Calculated properties

1. rhombohedral Mg4ZnO5 (R-3m, no. 166), copper at the zinc position, 1/4 substitution: DFT (r2SCAN) net spin magnetization integrated over the cell 1 Bohr magnetons, highest spin magnetic moment among all atomic sites 0.679 Bohr magnetons
2. trigonal Ti2NbMoN4 (P3m1, no. 156), neutral niobium-on-titanium antisite defect (site 1 of 2), 32-atom supercell: DFT (PBEsol) (remark: doubtful) net spin magnetization integrated over the cell 0.002 Bohr magnetons, highest spin magnetic moment among all atomic sites 0.000 Bohr magnetons
3. Ge (P-3m1), neutral Ge vacancy, 36-atom cell: DFT (PBEsol) net spin magnetization integrated over the cell 0.000 Bohr magnetons, highest spin magnetic moment among all atomic sites 0.000 Bohr magnetons
4. trigonal In2GaP3 (P3m1, no. 156), silicon at the phosphorus position (site 5 of 6), 16.7% Si-doped: LAK (remark: doubtful) net spin magnetization integrated over the cell 0.110 Bohr magnetons, highest spin magnetic moment among all atomic sites 0.031 Bohr magnetons
5. AlF3 (Pm-3m), neutral F vacancy, 32-atom cell: PBEsol+D3(BJ) net spin magnetization integrated over the cell 1 Bohr magnetons, highest spin magnetic moment among all atomic sites 0.037 Bohr magnetons
6. tetragonal PbTiO3 (P4mm), In substituting for Pb, 25% In: DFT (PBEsol) net spin magnetization integrated over the cell 0.968 Bohr magnetons, highest spin magnetic moment among all atomic sites 0.383 Bohr magnetons
7. monoclinic Ge3Si3N8 (Pm, no. 6), aluminum at the germanium position (site 3 of 3), 1/6 substitution: DFT (PBE) (remark: doubtful: the moment doesn't fit the electron count, so bands are partly filled on this k-mesh) net spin magnetization integrated over the cell 0.750 Bohr magnetons, highest spin magnetic moment among all atomic sites 0.085 Bohr magnetons
8. t-HfO2, neutral hafnium-site vacancy, +2.25% biaxial strain in the (001) plane, 24-atom supercell: DFT (PBE) net spin magnetization integrated over the cell 4 Bohr magnetons, highest spin magnetic moment among all atomic sites 0.586 Bohr magnetons